Computed values

According to r²SCAN-D4//ωB97X-D3(BJ), the gas-phase formation of MoClF5 and TiCl3F from MoF6 and TiCl4 via ligand exchange (remark: not checked against measurements) has an enthalpy of the singlet transition state for step 2 of 2 relative to the separated reactants at 298 K of 41.1 kJ/mol. At the PBE0-D3(BJ)//ωB97X-D3(BJ) level, the homogeneous gas-phase ligand-transfer reaction [Ni(allyl)(Cp)] + AlH3 → [NiH(Cp)] + AlH2(CH2CHCH2) (remark: not checked against measurements; part of the path wasn't followed, so the barrier may be higher) shows a H(TS) − H(separated reactants) at 298 K for triplet step 1 of 2 of -64.3 kJ/mol. At the CCSD(T)//ωB97X-D3(BJ) level, the gas-phase addition reaction of WOCl4 with BCl3 giving W(BCl2O)Cl5 (remark: not checked against measurements; its basis overbinds saddles with such heavy atoms, so the barrier is probably too low) shows an enthalpy of the singlet transition state for step 2 of 2 relative to the separated reactants at 298 K of 16.0 kJ/mol. According to r²SCAN-D4//ωB97X-D3(BJ), the gas-phase reaction HCl + Si(NH2)4 → NH3 + SiCl(NH2)3 (second reactant: a molecular model of an amino group; surface modeled: silicon nitride) (remark: not checked against measurements) has an enthalpy of the singlet transition state for step 1 of 2 relative to the separated reactants at 298 K of -56.0 kJ/mol. At the PW6B95-D3(BJ)//ωB97X-D3(BJ) level, the gas-phase formation of RhH(PF3)2 and SiHCl3 from RhCl(PF3)2 and SiH2Cl2 via ligand exchange (remark: not checked against measurements) shows an enthalpy of the singlet transition state for step 1 of 2 relative to the separated reactants at 298 K of -61.1 kJ/mol. According to PBE0-D3(BJ)//ωB97X-D3(BJ), the gas-phase silylation Rh(C2H4)2(acac) + Si2H6 → Rh(C2H4)2(SiH3) + SiH3OC(CH3)(CHC(CH3)(O)) (acac: acetylacetonate) (remark: not checked against measurements; a far lower saddle may exist) has an enthalpy of the singlet transition state for step 1 of 2 relative to the separated reactants at 298 K of 49.4 kJ/mol. According to PW6B95-D3(BJ)//ωB97X-D3(BJ), the gas-phase ligand exchange MoF6 + AlH3 → MoHF5 + AlH2F (remark: not checked against measurements) has an enthalpy of the singlet transition state for step 1 of 2 relative to the separated reactants at 298 K of -9.8 kJ/mol. According to r²SCAN-D4//ωB97X-D3(BJ), Pt(CH3)2(CO)2 + SiH4 → Pt(SiH3)(CH3)(CO)2 + CH4 (silylation, gas phase) (remark: not checked against measurements) has an enthalpy of the singlet transition state for step 2 of 2 relative to the separated reactants at 298 K of 85.8 kJ/mol.